DFT results

At the LDA level, La2ZnCu (Amm2) shows an E_f of -0.2 eV/atom.
According to r2SCAN, Hf3Zr5S4 (Cm) has an E_f of -1.2 eV/atom.
According to PBEsol+SOC, CsPbIrH6 (P3m1) (remark: doubtful: it includes the strain energy of another functional's geometry) has an E_f of -0.2 eV/atom.
At the r2SCAN level, Zr3CN (R32) shows an E_f of -1.2 eV/atom.
At the HSE06 level, Ta3VWCr (Imm2) shows an E_f of 0.2 eV/atom.
At the r2SCAN level, SrCaAuAg (F-43m) shows an E_f of -0.5 eV/atom.
At the LDA level, Cu2Sn (Fd-3m) shows an E_f of 0.1 eV/atom.
According to LDA, YSc3S6 (Cm) (remark: doubtful: it includes the strain energy of another functional's geometry) has an E_f of -2.0 eV/atom.
According to r2SCAN+D3(BJ)-ATM, Hf2Se4I3Br (P1) has an E_f of -1.2 eV/atom.
According to r2SCAN+rVV10, MgPb4S4Se (C2/m) has an E_f of -0.9 eV/atom.
According to PBEsol, CoNiCuAl3 (Amm2) has an E_f of -0.3 eV/atom.
According to PBEsol, Ba2CaZnO4 (Cmmm) has an E_f of -2.1 eV/atom.